| compound | symmetry | method | remark | K/G | longitudinal sound velocity vL [km/s] | shear wave velocity [km/s] | mean sound speed [km/s] | Debye temperature [K] | minimum phonon thermal conductivity [W m-1 K-1] |
|---|---|---|---|---|---|---|---|---|---|
| Zr2HfSb2 | P4/mbm | r2SCAN meta-GGA | metallic, and in good metals electrons carry most of the heat | 2.28 | 4.52 | 2.37 | 2.65 | 280 | 0.65 |
| In5TaZr6 | Cmmm | r2SCAN meta-GGA | metallic, and in good metals electrons carry most of the heat | 2.47 | 4.41 | 2.26 | 2.53 | 270 | 0.64 |
| AlFe14Si | P4/mmm | r2SCAN meta-GGA | metallic, and in good metals electrons carry most of the heat | 2.49 | 5.94 | 3.04 | 3.41 | 446 | 1.3 |
| tricobalt carbide | Pnma | r2SCAN meta-GGA | metallic, and in good metals electrons carry most of the heat | 3.55 | 6.27 | 2.84 | 3.20 | 458 | 1.5 |
| Pt5RhSc4 | C2/m | r2SCAN meta-GGA | metallic, and in good metals electrons carry most of the heat | 3.24 | 4.34 | 2.03 | 2.28 | 266 | 0.72 |
| Ga2V6N | I4/mmm | r2SCAN meta-GGA | metallic, and in good metals electrons carry most of the heat | 2.16 | 6.54 | 3.50 | 3.91 | 499 | 1.4 |
| SnSr4S5 | I4 | r2SCAN+rVV10 | - | 1.66 | 4.90 | 2.83 | 3.14 | 312 | 0.65 |
| InCaP | P4/nmm | r2SCAN+rVV10 | metallic, and in good metals electrons carry most of the heat | 1.60 | 4.60 | 2.68 | 2.98 | 301 | 0.64 |
| Ca2Pd6P | C2/m | r2SCAN meta-GGA | metallic, and in good metals electrons carry most of the heat | 3.75 | 4.47 | 1.98 | 2.23 | 257 | 0.70 |
| Pd9Fe2Mg | P4/mmm | r2SCAN meta-GGA | metallic, and in good metals electrons carry most of the heat | 2.82 | 4.89 | 2.40 | 2.70 | 328 | 0.90 |
| Dy5Sb3 | P63/mcm | r2SCAN+rVV10 | metallic, and in good metals electrons carry most of the heat | 1.75 | 3.82 | 2.17 | 2.42 | 240 | 0.51 |
| V2GaO4 | I41/amd | r2SCAN+U | - | 2.90 | 7.53 | 3.66 | 4.11 | 559 | 1.7 |
| CoNdC2 | Cc | r2SCAN meta-GGA | metallic, and in good metals electrons carry most of the heat | 1.91 | 6.28 | 3.49 | 3.88 | 493 | 1.3 |
| Ni5CrP | P4/mmm | r2SCAN meta-GGA | metallic, and in good metals electrons carry most of the heat | 2.41 | 6.27 | 3.24 | 3.63 | 481 | 1.4 |
| InPtSc2 | P4/mmm | r2SCAN meta-GGA | metallic, and in good metals electrons carry most of the heat | 3.21 | 3.96 | 1.86 | 2.09 | 229 | 0.58 |
| IrVP | Pnma | r2SCAN meta-GGA | - | 1.96 | 5.77 | 3.18 | 3.54 | 443 | 1.2 |
| ZrMg5 | C2/m | r2SCAN meta-GGA | metallic, and in good metals electrons carry most of the heat | 1.86 | 5.56 | 3.11 | 3.46 | 366 | 0.82 |
| Al4IrFeY2 | Amm2 | r2SCAN meta-GGA | metallic, and in good metals electrons carry most of the heat | 1.92 | 5.20 | 2.88 | 3.21 | 360 | 0.86 |
| AlP3 | R-3m | r2SCAN meta-GGA | metallic, and in good metals electrons carry most of the heat | 1.80 | 6.68 | 3.78 | 4.20 | 485 | 1.2 |
| C8H22MnSi2 | P-1 | r2SCAN+rVV10 | - | 1.75 | 3.92 | 2.23 | 2.48 | 359 | 1.1 |
| ScMg2Ag | I4/mmm | r2SCAN meta-GGA | metallic, and in good metals electrons carry most of the heat | 2.01 | 4.93 | 2.70 | 3.01 | 326 | 0.76 |
| Zn3PtY3 | Imm2 | r2SCAN meta-GGA | metallic, and in good metals electrons carry most of the heat | 2.75 | 3.90 | 1.93 | 2.16 | 230 | 0.55 |
| SnGaBa2P | P21/m | r2SCAN+rVV10 | - | 1.75 | 3.48 | 1.98 | 2.20 | 201 | 0.39 |
| NiInSe2 | Cc | r2SCAN meta-GGA | metallic, and in good metals electrons carry most of the heat | 3.29 | 3.78 | 1.76 | 1.98 | 204 | 0.49 |
| AgTlI2 | I4/mcm | r2SCAN+rVV10 | - | 2.48 | 2.31 | 1.18 | 1.33 | 123 | 0.25 |
| SnAl2MgO6 | R3 | r2SCAN meta-GGA | - | 1.72 | 8.48 | 4.85 | 5.39 | 753 | 2.2 |
| ordered Ta0.5Nb1.5Se | C2/m | r2SCAN meta-GGA | metallic, and in good metals electrons carry most of the heat | 2.13 | 4.85 | 2.60 | 2.91 | 326 | 0.79 |
| lithium manganese silicate | Pc | r2SCAN+U | - | 2.10 | 6.79 | 3.67 | 4.09 | 554 | 1.6 |
| MgHgTe2 | P-4m2 | r2SCAN+rVV10 | - | 3.12 | 3.14 | 1.49 | 1.68 | 154 | 0.32 |
| WMn2Si | Fm-3m | r2SCAN meta-GGA | metallic, and in good metals electrons carry most of the heat | 1.89 | 6.74 | 3.75 | 4.18 | 545 | 1.5 |
| Ni2RuIr | I-4m2 | r2SCAN meta-GGA | metallic, and in good metals electrons carry most of the heat | 1.99 | 5.96 | 3.27 | 3.64 | 471 | 1.3 |
| PtNiMg2 | I4/mmm | r2SCAN meta-GGA | metallic, and in good metals electrons carry most of the heat | 2.20 | 4.69 | 2.50 | 2.79 | 340 | 0.90 |